crystal & space group & method & result \\
\hline
Ag$_9$PtPd$_2$ & P4/mmm, #123 & r²SCAN & interband ε$_2$ at 3 eV 9.5; interband ε$_2$ at 5 eV 3.9 \\
RuLaGe$_3$ & I4mm, #107 & r²SCAN & interband ε$_2$ at 0.5 eV 15; interband ε$_2$ at 0.75 eV 21; interband ε$_2$ at 1 eV 37; interband ε$_2$ at 1.25 eV 23; interband ε$_2$ at 1.5 eV 30; interband ε$_2$ at 2 eV 23 \\